The 16 O atoms (those within 4 Å of the defect) at an O vacancy holding one H (charge +1; as H on metal; the missing O was bonded to 2 In and 1 Ga; nearest metals Ga at 1.9 Å, In at 2.4 Å, In at 2.9 Å, Zn at 3.3 Å and Zn at 4.0 Å) in amorphous InGaZnO4 of low density (4.75 g/cm³) was studied in r2SCAN (remark: not checked against measurements; a learned potential made the glass; without the cell's charged background, about 0.2 eV higher per unit of positive charge), where its mean initial-state ΔEB(O 1s) relative to the same atoms with no defect equals 0.14 eV.